Relaxed structures from a DFT study of an O vacancy near the interface of SiO2 on Si(001) (model 3)

They can include metastable forms and reference structures, such as a clean host or a free molecule. Learned potentials proposed many of the starting structures, and made any amorphous part.

A reaction's end (H9NO68Si133), relaxed in r2SCAN:
211
Lattice="10.8886 0 0 0 10.8886 0 0.5359 0.1607 30.0152" pbc="T T T"
O 2.813 8.221 0.193
O 8.327 2.75 0.288
Si 1.295 1.297 0.741
Si 4.385 4.139 0.721
Si 1.664 7.135 0.663
Si 9.154 9.136 0.739
Si 3.918 9.352 0.675
Si 7.464 7.41 0.77
Si 7.242 1.641 0.854
Si 9.462 3.796 0.878
Si 2.805 5.439 1.906
Si 5.583 8.229 1.949
Si 2.824 0.058 2.022
Si 8.333 5.551 1.978
Si 0.085 8.243 1.999
Si 5.669 2.816 2.138
Si 8.299 10.87 2.105
Si 0.044 2.61 2.213
Si 4.226 6.79 3.286
Si 4.226 1.401 3.372
Si 1.481 4.091 3.351
Si 6.996 4.21 3.436
Si 9.714 6.813 3.396
Si 1.448 9.589 3.384
Si 6.844 9.581 3.416
Si 9.622 1.271 3.548
Si 2.849 2.749 4.721
Si 5.555 5.496 4.748
Si 2.847 8.166 4.656
Si 8.272 8.18 4.702
Si 5.532 0.042 4.782
Si 8.287 2.751 4.778
Si 0.151 5.439 4.751
Si 0.133 10.856 4.847
Si 1.496 1.383 6.109
Si 6.909 1.396 6.12
Si 4.207 4.104 6.087
Si 9.676 4.082 6.114
Si 1.514 6.815 6.074
Si 6.925 6.841 6.098
Si 4.171 9.523 6.077
Si 9.619 9.496 6.126
Si 8.284 5.444 7.43
Si 11.004 8.137 7.439
Si 5.549 8.188 7.448
Si 2.829 10.884 7.446
Si 5.548 2.744 7.458
Si 11.018 2.716 7.475
Si 2.85 5.455 7.453
Si 8.273 10.896 7.458
Si 4.187 1.368 8.786
Si 9.642 1.352 8.826
Si 1.496 4.074 8.809
Si 6.932 4.087 8.801
Si 4.209 6.811 8.819
Si 9.651 6.777 8.794
Si 1.459 9.515 8.79
Si 6.899 9.546 8.814
Si 11.001 5.407 10.145
Si 8.268 8.139 10.12
Si 2.853 2.711 10.169
Si 8.271 2.719 10.173
Si 5.577 5.433 10.159
Si 2.821 8.17 10.156
Si 5.528 10.919 10.15
Si 11 10.858 10.165
Si 1.494 1.328 11.507
Si 6.866 1.385 11.524
Si 4.234 4.066 11.525
Si 9.656 4.061 11.529
Si 1.478 6.753 11.486
Si 6.938 6.785 11.515
Si 9.612 9.479 11.483
Si 4.165 9.568 11.501
Si 11.025 2.673 12.844
Si 10.948 8.061 12.807
Si 5.537 8.182 12.78
Si 8.203 10.835 12.785
Si 2.871 5.425 12.851
Si 8.293 5.415 12.896
Si 2.824 10.891 12.93
Si 5.549 2.74 12.967
Si 9.573 1.291 14.079
Si 1.413 9.399 14.118
Si 1.542 4.016 14.183
Si 4.213 6.866 14.166
Si 6.862 9.491 14.179
Si 4.186 1.365 14.348
Si 6.949 4.118 14.326
Si 9.65 6.749 14.282
Si 10.863 10.705 15.373
Si 11.083 5.343 15.541
Si 2.78 8.143 15.536
Si 8.241 8.167 15.543
Si 8.349 2.646 15.555
Si 5.691 5.715 15.568
Si 5.554 10.825 15.618
Si 3.031 2.936 15.703
O 1.065 0.792 16.116
Si 10.13 3.596 16.757
Si 4.174 4.589 16.826
Si 7.22 1.053 16.869
Si 1.741 6.505 16.873
Si 4.004 9.58 16.902
Si 9.369 9.691 16.858
Si 6.85 7.102 17.08
Si 0.834 1.959 17.213
O 2.346 2.559 17.202
O 2.974 5.562 17.406
O 8.323 10.842 17.398
H 3.113 10.538 17.614
O 4.947 3.921 18.091
O 6.587 1.81 18.165
H 9.877 4.009 18.152
O 0.976 7.08 18.193
O 9.932 8.903 18.184
O 7.582 4.228 18.441
Si 5.405 8.494 18.397
O 0.334 1.229 18.565
Si 6.28 3.29 18.741
Si 7.869 5.823 18.754
O 9.414 6.369 18.945
Si 10.515 7.577 18.917
O 6.069 9.776 19.212
O 4.816 7.521 19.584
Si 10.972 1.227 20.155
O 7.108 5.947 20.166
O 5.939 3.112 20.303
O 10.947 8.037 20.418
O 9.386 1.218 20.536
O 4.687 0.799 20.615
O 0.764 2.565 20.728
Si 5.7 10.429 20.66
O 0.694 10.704 20.702
O 3.344 3.014 20.916
Si 4.782 2.335 21.133
Si 4.721 7.692 21.206
Si 10.887 9.381 21.332
O 7.053 11.001 21.316
O 1.688 4.974 21.459
O 4.995 9.261 21.539
O 9.303 9.68 21.533
Si 8.617 0.259 21.604
Si 1.898 3.348 21.566
O 3.201 7.269 21.591
H 9.247 6.923 21.706
Si 7.111 5.88 21.785
O 5.809 6.84 22.066
N 8.667 6.317 22.259
Si 2.426 6.09 22.38
O 6.883 4.477 22.571
O 5.217 2.434 22.693
O 0.701 9.115 22.75
H 9.212 5.685 22.821
O 8.822 0.856 23.083
O 1.726 2.795 23.072
O 3.579 5.283 23.177
O 1.373 6.708 23.443
Si 6.184 3.408 23.558
H 2.139 3.246 23.816
Si 0.694 8.078 23.985
H 7.528 7.487 24.154
O 7.235 2.489 24.37
Si 8.16 1.173 24.514
O 10.08 7.782 24.453
O 5.355 4.213 24.693
Si 4.022 5.112 24.712
O 7.316 10.766 25.026
Si 8.644 7.423 25.085
O 1.507 8.699 25.217
O 2.784 4.278 25.359
O 4.247 6.553 25.395
O 9.374 1.504 25.524
O 8.739 5.905 25.691
O 5.679 8.783 25.831
H 2.914 10.68 25.908
O 0.772 2.763 26.15
Si 7.05 9.613 26.143
O 8.284 8.557 26.213
Si 2.241 9.484 26.425
Si 4.68 7.677 26.482
Si 2.029 3.648 26.636
Si 10.196 2.272 26.667
O 3.36 8.448 27.022
O 9.391 3.631 27.065
Si 8.968 5.198 27.13
O 3.068 2.694 27.414
O 5.226 4.237 27.496
O 1.153 9.947 27.542
O 1.594 4.874 27.581
O 6.933 10.333 27.576
O 5.452 6.886 27.675
O 5.318 1.526 27.785
O 10.423 1.198 27.868
O 10.138 6.06 27.873
O 7.592 5.297 27.957
Si 4.519 2.893 28.083
Si 6.018 5.471 28.215
Si 6.084 0.346 28.591
Si 0.586 5.555 28.637
Si 11.085 10.767 28.563
O 9.963 9.763 29.181
O 1.393 6.755 29.349
H 7.708 7.332 29.354
O 5.027 10.277 29.358
O 7.114 1.056 29.591
O 4.395 3.154 29.676
O 10.993 4.43 29.685
H 2.348 2.428 29.794
O 5.765 5.381 29.817
O 1.023 0.335 29.872

A reaction's end (H9NO68Si133), relaxed in HSE06:
211
Lattice="10.8886 0 0 0 10.8886 0 0.5359 0.1607 30.0152" pbc="T T T"
O 2.798 8.164 0.142
O 8.275 2.684 0.27
Si 4.39 4.087 0.601
Si 1.635 7.076 0.587
Si 3.927 9.281 0.605
Si 1.278 1.261 0.704
Si 7.218 1.521 0.768
Si 7.449 7.358 0.806
Si 9.133 9.087 0.766
Si 9.372 3.767 0.855
Si 2.812 5.392 1.833
Si 5.648 2.744 2.044
Si 8.292 5.498 2.021
Si 0.084 8.181 1.974
Si 5.561 8.191 1.953
Si 2.819 10.891 1.957
Si 8.281 10.826 2.111
Si 10.916 2.603 2.153
Si 4.209 1.36 3.327
Si 1.479 4.066 3.31
Si 4.206 6.74 3.265
Si 1.451 9.543 3.348
Si 6.948 4.131 3.416
Si 9.709 6.772 3.395
Si 6.827 9.544 3.421
Si 9.622 1.256 3.516
Si 2.847 8.134 4.642
Si 2.844 2.719 4.691
Si 0.165 5.412 4.742
Si 5.538 5.449 4.735
Si 8.272 8.151 4.701
Si 5.522 0.027 4.772
Si 8.283 2.719 4.765
Si 0.139 10.833 4.812
Si 1.497 1.358 6.096
Si 6.911 1.374 6.119
Si 4.196 4.074 6.086
Si 9.677 4.058 6.103
Si 1.519 6.796 6.075
Si 6.923 6.802 6.089
Si 4.17 9.499 6.071
Si 9.628 9.482 6.115
Si 8.299 5.426 7.436
Si 11.019 8.132 7.441
Si 5.559 8.17 7.446
Si 2.837 10.87 7.447
Si 0.137 2.701 7.472
Si 5.562 2.735 7.463
Si 2.86 5.442 7.461
Si 8.286 10.885 7.461
Si 9.653 1.346 8.841
Si 4.202 1.357 8.791
Si 1.505 4.065 8.817
Si 6.947 4.08 8.822
Si 4.223 6.804 8.835
Si 9.671 6.77 8.801
Si 1.474 9.509 8.81
Si 6.914 9.534 8.817
Si 8.294 8.14 10.127
Si 2.879 2.715 10.177
Si 8.294 2.719 10.205
Si 5.603 5.443 10.188
Si 11.032 5.415 10.167
Si 2.846 8.174 10.186
Si 5.552 10.919 10.165
Si 11.021 10.864 10.189
Si 1.529 1.34 11.526
Si 4.254 4.072 11.549
Si 1.511 6.76 11.533
Si 6.971 6.807 11.545
Si 9.63 9.479 11.504
Si 4.199 9.576 11.536
Si 6.882 1.384 11.56
Si 9.685 4.08 11.556
Si 10.973 8.08 12.846
Si 5.592 8.216 12.832
Si 8.22 10.825 12.821
Si 11.077 2.703 12.865
Si 2.929 5.443 12.906
Si 8.335 5.449 12.931
Si 5.572 2.761 13.005
Si 2.865 10.916 12.963
Si 9.616 1.302 14.059
Si 1.452 9.424 14.145
Si 1.586 4.046 14.239
Si 4.306 6.882 14.228
Si 9.675 6.786 14.347
Si 6.894 9.515 14.285
Si 4.217 1.395 14.409
Si 6.982 4.158 14.354
Si 10.899 10.75 15.385
Si 8.401 2.667 15.514
Si 2.838 8.163 15.542
Si 11.125 5.383 15.593
Si 5.799 5.761 15.686
Si 8.273 8.182 15.672
Si 5.594 10.89 15.72
Si 3.066 2.97 15.782
O 1.071 0.888 16.097
Si 10.12 3.644 16.776
Si 7.297 1.167 16.934
Si 4.249 4.627 16.894
Si 1.81 6.548 16.906
Si 4.027 9.593 16.942
Si 9.42 9.762 16.907
Si 0.831 2.003 17.245
O 2.344 2.6 17.261
Si 6.955 7.123 17.324
O 3.038 5.604 17.444
O 8.373 10.918 17.439
H 3.11 10.524 17.655
H 9.684 4.049 18.124
O 6.829 2.057 18.223
O 5.076 4.037 18.169
O 1.082 7.194 18.211
O 10.019 8.997 18.228
Si 5.424 8.517 18.45
O 11.209 1.193 18.553
Si 6.374 3.446 18.915
O 7.606 4.506 19.009
Si 10.656 7.708 18.981
O 9.59 6.483 19.077
O 6.021 9.839 19.246
Si 8.02 6.066 19.28
O 4.936 7.509 19.666
Si 10.971 1.291 20.142
O 5.92 3.141 20.415
O 11.127 8.209 20.445
O 9.39 1.274 20.553
O 0.736 2.687 20.583
O 4.696 0.829 20.713
Si 5.691 10.455 20.709
O 0.743 10.852 20.814
O 7.788 6.333 20.895
O 3.329 2.997 20.98
Si 4.772 2.36 21.226
O 1.668 5.006 21.348
Si 4.687 7.731 21.262
O 7.079 10.97 21.326
Si 10.966 9.497 21.406
Si 1.862 3.382 21.518
Si 8.629 0.306 21.619
O 3.16 7.296 21.556
O 4.968 9.295 21.579
O 9.374 9.762 21.591
O 5.683 6.894 22.226
Si 2.392 6.089 22.31
H 9.605 3.637 22.423
Si 7.141 6.199 22.407
O 5.257 2.496 22.762
O 6.952 4.617 22.785
O 0.735 9.181 22.84
O 1.682 2.863 23.027
H 10.41 4.948 22.966
O 8.751 0.966 23.079
O 3.507 5.25 23.111
N 10.088 4.023 23.225
H 0.796 3.119 23.373
O 1.324 6.688 23.361
Si 6.171 3.484 23.657
O 9.848 7.57 23.92
Si 0.517 7.978 23.898
H 9.399 4.147 23.954
Si 8.397 7.077 24.434
Si 8.071 1.189 24.521
O 7.215 2.561 24.475
O 5.242 4.25 24.726
Si 3.874 5.098 24.664
O 7.141 10.795 24.898
O 4.103 6.579 25.256
O 2.663 4.351 25.399
O 8.647 5.775 25.419
O 7.801 8.292 25.375
O 1.015 8.43 25.354
O 9.294 1.393 25.554
H 2.59 10.399 25.61
O 5.347 8.859 25.78
Si 6.83 9.516 25.857
O 0.73 2.672 26.175
Si 4.468 7.641 26.41
Si 1.95 9.31 26.354
Si 2.013 3.552 26.621
Si 10.127 2.227 26.654
O 9.302 3.608 26.932
Si 8.933 5.196 26.917
O 3.1 8.316 26.963
O 3.146 2.595 27.27
O 5.339 4.102 27.417
O 6.954 10.123 27.374
O 5.3 6.802 27.537
O 1.019 9.948 27.516
O 10.187 6.005 27.584
O 5.378 1.391 27.737
O 1.593 4.669 27.705
O 7.58 5.431 27.766
O 10.315 1.195 27.899
Si 4.581 2.779 27.983
Si 5.999 5.435 28.078
Si 6.169 0.164 28.461
Si 0.52 5.512 28.548
Si 10.988 10.758 28.569
O 9.896 9.738 29.207
O 1.326 6.71 29.284
O 5.122 10.116 29.275
H 7.715 7.255 29.391
O 7.212 0.862 29.475
O 4.403 3.09 29.567
O 10.757 4.515 29.622
H 2.365 2.365 29.744
O 5.766 5.327 29.686
O 0.965 0.32 29.852

A reaction's end (H9NO68Si133), relaxed in HSE06:
211
Lattice="10.8886 0 0 0 10.8886 0 0.5359 0.1607 30.0152" pbc="T T T"
O 2.826 8.215 0.229
O 8.33 2.753 0.325
Si 4.397 4.149 0.732
Si 1.678 7.128 0.693
Si 3.926 9.346 0.711
Si 1.303 1.29 0.76
Si 7.477 7.412 0.807
Si 9.17 9.139 0.763
Si 7.248 1.639 0.878
Si 9.465 3.794 0.91
Si 2.823 5.441 1.932
Si 2.819 0.046 2.048
Si 8.338 5.549 2.01
Si 0.093 8.237 2.021
Si 5.593 8.227 1.979
Si 8.307 10.868 2.126
Si 0.053 2.603 2.232
Si 5.669 2.813 2.151
Si 4.235 6.789 3.312
Si 4.226 1.399 3.386
Si 1.49 4.088 3.365
Si 9.721 6.811 3.417
Si 1.45 9.581 3.408
Si 6.852 9.581 3.435
Si 6.995 4.206 3.453
Si 9.628 1.269 3.567
Si 2.852 2.746 4.734
Si 2.852 8.162 4.674
Si 8.277 8.178 4.715
Si 5.535 0.043 4.793
Si 8.288 2.748 4.789
Si 0.16 5.435 4.763
Si 5.559 5.492 4.766
Si 0.135 10.852 4.864
Si 1.498 1.381 6.118
Si 6.911 1.396 6.128
Si 4.208 4.102 6.098
Si 9.679 4.08 6.119
Si 1.517 6.812 6.085
Si 6.929 6.84 6.108
Si 4.175 9.523 6.086
Si 9.62 9.494 6.137
Si 8.287 5.442 7.433
Si 11.006 8.133 7.442
Si 5.55 2.742 7.462
Si 11.017 2.714 7.478
Si 2.852 5.452 7.459
Si 5.551 8.187 7.452
Si 2.83 10.882 7.45
Si 8.272 10.894 7.462
Si 4.188 1.367 8.786
Si 9.64 1.351 8.825
Si 1.495 4.073 8.81
Si 6.933 4.086 8.799
Si 4.209 6.811 8.819
Si 9.651 6.776 8.794
Si 1.458 9.514 8.789
Si 6.899 9.545 8.815
Si 11 5.407 10.141
Si 8.268 8.138 10.114
Si 5.528 10.919 10.147
Si 2.851 2.709 10.163
Si 8.268 2.717 10.168
Si 5.577 5.433 10.152
Si 2.817 8.169 10.151
Si 10.999 10.857 10.158
Si 1.491 1.327 11.495
Si 6.864 1.384 11.519
Si 4.231 4.066 11.513
Si 9.651 4.062 11.517
Si 1.475 6.755 11.48
Si 6.935 6.785 11.504
Si 9.611 9.479 11.473
Si 4.16 9.569 11.49
Si 11.02 2.673 12.824
Si 2.869 5.424 12.836
Si 10.945 8.064 12.796
Si 5.531 8.181 12.762
Si 8.201 10.832 12.773
Si 8.288 5.415 12.879
Si 2.819 10.89 12.915
Si 5.542 2.74 12.953
Si 9.573 1.293 14.059
Si 4.207 6.867 14.148
Si 1.409 9.405 14.106
Si 1.534 4.016 14.158
Si 6.853 9.489 14.159
Si 4.177 1.365 14.33
Si 6.939 4.121 14.304
Si 9.64 6.75 14.262
Si 10.85 10.705 15.357
Si 8.34 2.647 15.521
Si 11.077 5.345 15.508
Si 5.68 5.714 15.548
Si 2.777 8.142 15.516
Si 8.218 8.156 15.521
Si 5.546 10.824 15.594
Si 3.012 2.933 15.679
O 1.034 0.768 16.145
Si 10.116 3.602 16.717
Si 7.212 1.057 16.836
Si 4.159 4.585 16.796
Si 1.732 6.504 16.845
Si 9.346 9.682 16.822
Si 4.004 9.578 16.88
Si 6.834 7.096 17.066
Si 0.814 1.968 17.205
O 2.325 2.561 17.171
O 2.961 5.56 17.372
O 8.311 10.842 17.357
H 3.111 10.535 17.586
O 6.582 1.819 18.128
O 4.939 3.918 18.055
H 9.846 4.031 18.102
O 9.918 8.896 18.14
O 0.958 7.077 18.159
O 7.566 4.231 18.429
Si 5.395 8.493 18.383
O 11.203 1.292 18.58
Si 6.265 3.289 18.714
Si 7.86 5.822 18.741
O 9.402 6.374 18.921
Si 10.503 7.58 18.884
O 6.056 9.77 19.202
O 4.806 7.522 19.568
Si 10.958 1.244 20.166
O 7.115 5.947 20.159
O 5.909 3.106 20.271
O 10.936 8.051 20.378
O 4.685 0.79 20.608
O 9.377 1.223 20.556
Si 5.693 10.418 20.65
O 0.683 10.711 20.677
O 0.746 2.565 20.772
O 3.327 2.995 20.926
Si 4.771 2.325 21.12
Si 4.715 7.687 21.188
Si 10.883 9.385 21.305
O 7.05 10.979 21.305
O 1.687 4.964 21.491
O 4.982 9.254 21.525
O 9.304 9.679 21.523
Si 8.608 0.248 21.607
Si 1.894 3.34 21.594
O 3.202 7.251 21.575
H 9.243 6.897 21.704
Si 7.103 5.879 21.775
O 5.808 6.844 22.045
N 8.655 6.307 22.266
Si 2.429 6.092 22.39
O 6.86 4.48 22.559
O 5.222 2.426 22.672
O 0.704 9.114 22.716
H 9.187 5.662 22.823
O 8.801 0.826 23.093
O 1.739 2.789 23.1
O 3.577 5.294 23.194
O 1.389 6.731 23.449
Si 6.175 3.402 23.544
H 2.136 3.252 23.84
Si 0.709 8.105 23.973
H 7.562 7.487 24.161
O 7.233 2.492 24.35
Si 8.154 1.179 24.52
O 10.103 7.808 24.46
O 5.341 4.19 24.686
Si 4.024 5.109 24.723
Si 8.673 7.442 25.098
O 7.31 10.789 25.064
O 1.525 8.754 25.187
O 2.782 4.293 25.38
O 4.276 6.543 25.403
O 9.375 1.534 25.51
O 8.784 5.93 25.714
O 5.697 8.774 25.849
H 2.935 10.703 25.944
O 0.783 2.762 26.171
O 8.3 8.58 26.215
Si 7.055 9.62 26.163
Si 2.251 9.499 26.424
Si 4.689 7.671 26.489
Si 10.2 2.276 26.668
Si 2.037 3.649 26.655
O 3.361 8.443 27.002
O 9.403 3.638 27.072
Si 8.989 5.207 27.144
O 3.088 2.701 27.421
O 5.26 4.224 27.51
O 1.155 9.941 27.542
O 1.598 4.859 27.614
O 6.923 10.324 27.601
O 5.444 6.876 27.689
O 10.414 1.18 27.85
O 5.319 1.521 27.828
O 10.155 6.052 27.907
O 7.605 5.317 27.954
Si 4.532 2.897 28.101
Si 6.033 5.469 28.224
Si 6.091 0.341 28.624
Si 11.091 10.766 28.562
Si 0.598 5.545 28.671
O 9.984 9.764 29.207
O 1.414 6.735 29.384
H 7.721 7.325 29.395
O 5.044 10.277 29.404
O 7.129 1.051 29.614
O 4.389 3.179 29.686
O 10.998 4.432 29.724
H 2.395 2.427 29.843
O 5.785 5.378 29.826
O 1.035 0.36 29.855

A reaction's end (H9NO68Si133), relaxed in r2SCAN:
211
Lattice="10.8886 0 0 0 10.8886 0 0.5359 0.1607 30.0152" pbc="T T T"
O 2.795 8.167 0.11
O 8.289 2.679 0.22
Si 4.398 4.08 0.596
Si 1.634 7.078 0.564
Si 3.925 9.284 0.579
Si 1.276 1.262 0.687
Si 7.229 1.52 0.731
Si 9.125 9.076 0.741
Si 9.398 3.757 0.803
Si 7.441 7.352 0.762
Si 2.809 5.389 1.809
Si 2.829 0.011 1.934
Si 5.561 8.189 1.924
Si 5.664 2.74 2.026
Si 8.307 5.494 1.966
Si 0.084 8.183 1.951
Si 10.918 2.605 2.137
Si 8.284 10.825 2.083
Si 4.206 6.741 3.241
Si 4.217 1.363 3.309
Si 1.479 4.069 3.294
Si 1.453 9.549 3.324
Si 6.966 4.134 3.386
Si 9.708 6.769 3.366
Si 6.827 9.545 3.397
Si 9.622 1.255 3.495
Si 2.846 8.136 4.624
Si 2.847 2.722 4.674
Si 0.161 5.415 4.725
Si 5.546 5.449 4.708
Si 8.272 8.15 4.681
Si 5.524 0.025 4.757
Si 8.287 2.721 4.75
Si 0.141 10.834 4.795
Si 1.497 1.361 6.081
Si 6.911 1.377 6.106
Si 4.2 4.078 6.068
Si 9.677 4.061 6.093
Si 1.516 6.8 6.06
Si 6.923 6.805 6.073
Si 4.169 9.501 6.059
Si 9.627 9.483 6.1
Si 2.86 5.445 7.447
Si 8.296 5.43 7.426
Si 11.017 8.135 7.433
Si 5.558 8.171 7.436
Si 2.835 10.873 7.438
Si 0.138 2.703 7.463
Si 5.56 2.737 7.453
Si 8.286 10.886 7.45
Si 9.652 1.349 8.834
Si 4.198 1.362 8.787
Si 1.504 4.07 8.81
Si 6.942 4.085 8.816
Si 4.22 6.807 8.828
Si 9.666 6.775 8.796
Si 1.47 9.515 8.805
Si 6.911 9.537 8.811
Si 8.29 8.145 10.128
Si 2.873 2.719 10.178
Si 8.291 2.725 10.2
Si 5.597 5.446 10.188
Si 11.027 5.418 10.163
Si 2.843 8.178 10.181
Si 5.547 10.923 10.161
Si 11.017 10.869 10.19
Si 1.52 1.348 11.534
Si 1.505 6.767 11.527
Si 6.964 6.811 11.549
Si 9.624 9.487 11.509
Si 4.193 9.581 11.537
Si 6.878 1.391 11.556
Si 4.247 4.076 11.556
Si 9.679 4.084 11.558
Si 10.971 8.085 12.849
Si 5.585 8.222 12.839
Si 8.212 10.837 12.826
Si 11.067 2.709 12.88
Si 2.915 5.45 12.908
Si 8.329 5.453 12.938
Si 5.568 2.762 13.011
Si 2.859 10.922 12.97
Si 9.601 1.31 14.08
Si 4.29 6.889 14.232
Si 1.444 9.429 14.155
Si 1.575 4.059 14.253
Si 6.886 9.53 14.29
Si 4.212 1.397 14.423
Si 6.974 4.16 14.364
Si 9.674 6.793 14.352
Si 10.895 10.758 15.4
Si 8.383 2.672 15.547
Si 11.112 5.393 15.621
Si 2.829 8.172 15.559
Si 5.783 5.766 15.684
Si 8.279 8.205 15.665
Si 5.58 10.886 15.746
Si 3.067 2.984 15.787
O 1.077 0.905 16.093
Si 10.11 3.648 16.804
Si 4.241 4.64 16.909
Si 1.801 6.564 16.93
Si 9.418 9.776 16.929
Si 7.277 1.165 16.967
Si 4.016 9.584 16.983
Si 0.834 2.015 17.248
O 2.347 2.616 17.275
Si 6.946 7.14 17.288
O 3.03 5.616 17.469
O 8.367 10.926 17.472
H 3.093 10.522 17.683
O 5.046 4.034 18.19
H 9.694 4.03 18.167
O 1.089 7.218 18.244
O 6.796 2.037 18.264
O 10.008 9.012 18.26
Si 5.435 8.514 18.49
O 0.333 1.196 18.556
Si 6.341 3.437 18.942
O 7.582 4.493 19.008
O 9.585 6.465 19.047
Si 10.639 7.708 18.994
Si 7.987 6.077 19.204
O 6.018 9.861 19.263
O 5.007 7.494 19.715
Si 10.964 1.306 20.142
O 5.865 3.128 20.44
O 9.383 1.303 20.539
O 11.08 8.192 20.483
O 0.708 2.718 20.588
Si 5.701 10.463 20.74
O 4.651 0.802 20.765
O 7.672 6.429 20.76
O 0.731 10.862 20.815
O 3.274 2.977 21.06
O 7.073 0.174 21.32
Si 4.73 2.341 21.269
O 1.699 5.083 21.284
Si 4.83 7.686 21.336
Si 10.945 9.511 21.419
Si 1.804 3.457 21.514
Si 8.625 0.353 21.624
O 3.267 7.321 21.618
O 5.093 9.265 21.642
O 9.354 9.795 21.606
H 9.25 4.414 21.654
H 10.09 5.799 21.888
N 9.358 5.211 22.277
Si 2.427 6.13 22.296
O 5.796 6.823 22.293
Si 7.334 6.113 22.378
O 6.932 4.544 22.739
O 5.207 2.477 22.811
O 0.739 9.211 22.847
O 1.379 3.027 23.012
O 8.763 1.019 23.083
O 3.473 5.203 23.111
H 9.709 4.838 23.156
O 1.334 6.711 23.335
Si 6.167 3.472 23.665
H 1.865 3.358 23.778
Si 0.535 8.001 23.904
O 9.867 7.609 23.957
Si 8.403 7.072 24.427
Si 8.06 1.181 24.526
O 7.176 2.535 24.519
O 5.268 4.286 24.737
Si 3.876 5.079 24.661
O 7.149 10.756 24.858
O 2.663 4.194 25.293
O 3.986 6.544 25.313
O 8.697 5.745 25.385
O 7.819 8.259 25.424
O 1.071 8.438 25.354
O 9.275 1.366 25.578
H 2.617 10.429 25.625
O 5.342 8.821 25.729
Si 6.829 9.486 25.833
O 0.715 2.653 26.174
Si 4.454 7.639 26.412
Si 1.975 9.336 26.363
Si 2.004 3.527 26.611
Si 10.108 2.213 26.668
O 9.299 3.598 26.948
Si 8.933 5.187 26.893
O 3.122 8.355 26.999
O 3.122 2.582 27.293
O 6.937 10.113 27.346
O 5.297 4.111 27.405
O 5.301 6.807 27.531
O 1.026 9.971 27.511
O 1.617 4.733 27.606
O 10.172 6.007 27.585
O 5.377 1.393 27.704
O 7.568 5.42 27.727
O 10.31 1.204 27.927
Si 4.574 2.771 27.982
Si 5.993 5.432 28.062
Si 6.165 0.162 28.43
Si 0.532 5.516 28.51
Si 10.983 10.756 28.574
O 9.885 9.722 29.178
O 5.109 10.121 29.244
O 1.325 6.716 29.255
H 7.701 7.269 29.342
O 7.218 0.859 29.439
O 4.414 3.067 29.571
O 10.823 4.46 29.567
H 2.325 2.356 29.695
O 5.774 5.318 29.674
O 0.95 0.294 29.875
